| Compound | Space group | Case | Method | Result | experiment |
|---|---|---|---|---|---|
| SmThN2 | R-3m | - | r²SCAN, with independent particles | Im(ñ) of the film at 193 nm 1.44; real part of the film's complex refractive index at 193 nm 2.68; thickness for OD 3 at 193 nm 71 nm | - |
| Mn(SeO3)2 | P21/c | start: r²SCAN | G₀W₀@r²SCAN | E_g (G0W0/r2SCAN) 3.34 eV; smallest direct QP gap between same-spin bands from single-shot GW on r2SCAN 3.47 eV; exchange splitting of the conduction band minimum from G0W0 on top of r2SCAN 0.44 eV; exchange splitting of the valence band maximum from G₀W₀ on top of r²SCAN 0.48 eV | - |
| Bi3InSe6 | R3m | - | rev-vdW-DF2 | ρ 7.17 g/cm^3; decomposition energy ΔE_d (compound minus competing phases) 1 meV atom⁻¹ | - |
| La3Ga3Al2SnO14 | P321 | - | DFT-r2SCAN | ρ 5.62 g/cm^3; decomposition energy ΔE_d (compound minus competing phases) 17 meV atom⁻¹; E_coh per atom 5.98 eV/atom | - |
| Sc5HfN4 | C2/m | - | DFT-r2SCAN | formation energy -1.69 eV/atom | - |
| KAlTi3O8 | Cm | - | MPB, on r²SCAN with the gap of HSE06 | short-wavelength limit of anomalous group-velocity dispersion in a waveguide 672 nm | - |
| K2Mg2Si2O7 | P-31m | - | strained cells' stresses (r²SCAN) | AMSET input longitudinal modulus 234 GPa | - |
| LiYB | Cmcm | - | DFT-r2SCAN | ρ 3.08 g/cm^3; decomposition energy ΔE_d (compound minus competing phases) 24 meV atom⁻¹; E_coh per atom 4.25 eV/atom; density of states at the Fermi energy 0.56 per eV per atom | - |
| ScZr4N5 | C2/m | - | DFT-r2SCAN | ρ 6.69 g/cm^3; decomposition energy ΔE_d (compound minus competing phases) 9 meV atom⁻¹; E_coh per atom 7.08 eV/atom; density of states at the Fermi energy 0.29 per eV per atom | - |
| Y4CBi2 | I4/mmm | - | r²SCAN+rVV10, from the optical spectrum | free-carrier plasma energy 3.03 eV | - |
| L12 TaRh3 | Pm-3m | - | Ziman's formula (on r²SCAN's electron-phonon coupling, with PBEsol's spin-orbit correction) | phonon-limited TCR at 300 K (r2SCAN, including any SOC correction) 0.371 % per K | - |
| SnSi2S6 | C2/c | - | derived from AMSET without the carriers' screening of phonons (r²SCAN's bands fitted to HSE06's, with spin-orbit coupling), and from the phonons' Boltzmann equation (r²SCAN+rVV10) | figure of merit zT at 600 K and optimal hole doping, with κ_l scaled from its 300 K value 0.122 | - |
| CdI2-type GeTe2 | - | - | DFT-HSE06 | calculated band gap E_g 0.00 eV | GeTe2 (amorphous): optical gap 0.85 eV (film, as-deposited by vacuum evaporation, Tauc plot) |
| ZrOSe | P213 | temperature: 300 | Boltzmann equation in PBEsol | average phonon thermal conductivity at 300 K from Boltzmann transport with the PBEsol functional 7.59 W/mK; lowest directional κ_L at 300 K from the PBEsol phonon Boltzmann transport equation 7.59 W/mK; max/min anisotropy ratio of κ_lat at 300 K from Boltzmann transport calculations using the PBEsol functional 1.00; average fractional linewidth Γ/ω at T = 300 K from the phonon BTE with PBEsol force constants 0.70 %; relative contribution of phonon coherences to the lattice thermal conductivity at 300 K (BTE, PBEsol) 1.64 % | - |
| Bi2NiO6 | P42/mnm | temperature: 300 | Boltzmann equation in the hybrid HSE06 | phonon ⟨Γ/ω⟩ at 300 K (HSE06, BTE) 1.24 %; κ_C/(κ_P + κ_C) at 300 K (phonon BTE, HSE06) 2.37 % | - |
| SrCa2Zn2 | Cmmm | - | DFT-r2SCAN | calculated band gap E_g 0.00 eV | - |
| InTe5 (112) surface | Cm | - | r²SCAN+rVV10 | surface energy γ 0.26 J m-2 | - |
| Lu2O2(CN2) | P-3m1 | - | DFT-HSE06 | calculated band gap E_g 5.16 eV | - |
| Y2MgGe2 | P4/mbm | - | DFT-r2SCAN | mean atomic volume 22.4 Å³ per atom | - |
| CrAs (20-21) surface | P63/mmc | - | DFT-r2SCAN | surface energy γ 1.47 J m-2 | - |
| MgNiGa4 | Cmcm | start: PBEsol | G₀W₀@PBEsol | excited-electron lifetime at 2 eV from one-shot GW on top of PBEsol 13.4 fs; PBEsol+G₀W₀ inelastic mean free path (IMFP) of 2 eV electrons 11.5 nm; PBEsol+G0W0 quasiparticle lifetime of holes 2 eV below the Fermi level 8.5 fs; hole IMFP at 2 eV from PBEsol-based G0W0 1.6 nm; PBEsol+G₀W₀ inelastic mean free path (IMFP) of 5 eV electrons 2.53 nm | - |
| Rb2Sb3Te6 (131) surface | C2/m | - | r²SCAN+rVV10 | surface energy γ 0.26 J m-2 | - |
| HfTeS | P3m1 | - | DFT (LDA) | bulk modulus B_0 32 GPa | - |
| W2B (112) surface | I4/mcm | - | DFT-r2SCAN | work function 4.20 eV | - |